DFT results

Compound & Symmetry & Theory & Energy separation between the two highest valence bands [eV] \\
\hline
Cd1 F6 Na2 Sr1 & P2$_{1}$/c & r²SCAN & 0.00 \\
lutetium oxide & Ia-3 & r²SCAN & 0.00 \\
C6H6BiCl4N3 & P-1 & r²SCAN+rVV10 & 0.05 \\
Cs1 Hg2 Pb2 Rb3 & Pm & r²SCAN & 0.33 \\
lanthanum pentaphosphate & P1 & r²SCAN & 0.03 \\
Ba3P2O & Pbam & r²SCAN+rVV10 & 0.17 \\
PbUO2(SeO3)2 & Pmc21 & r²SCAN & 0.00 \\
C21H13CdNO4 & P-1 & r²SCAN+rVV10 & 0.00 \\
Cs1 O4 Se1 Tl1 & I-4 & r²SCAN+rVV10 & 0.61 \\
Sr$_{2}$P$_{4}$O$_{12}$·6H$_{2}$O & P-1 & r²SCAN & 0.01 \\
Ba1 Cu4 S3 & Cmcm & r²SCAN & 0.34 \\
Br3 F1 Pd1 Rb2 & Amm2 & r²SCAN+rVV10 & 0.15 \\